{"formula": "Li jump along the O-Si⁴⁺-O unit at site 20, with Si-O-Si bond angles of 149° and 144°, in SiO2/Si(001) interface model B at an applied strain of -1.5%", "xc": "hybrid DFT (HSE06)", "ΔE_f referenced to the same atom in the Si crystal [eV]": 0.11}
{"formula": "Σ3 (110) twist boundary in copper with interstitial sulfur at position 1", "xc": "r2SCAN (VASP, on a learned potential's structure, cutoff ev: 450, mesh ang: 32)", "energy of segregation per defect [eV]": -0.7}
{"formula": "fluorine migrating in charge state -1 along Si⁰-Si²⁺-O (entry 45, with 2.32 Å Si-Si bond and 139° Si-O-Si angle) at the model B interface between (111) silicon and SiO2", "xc": "hybrid DFT (HSE06)", "energy difference for the hop (final minus initial) [eV]": -1.63}
{"formula": "Cu Σ9(221) GB + C_i (site 1) + O_Cu (loose site)", "xc": "DFT (r2SCAN)", "energy of segregation per defect [eV]": -0.89, "GB excess volume [angstrom]": 1.15}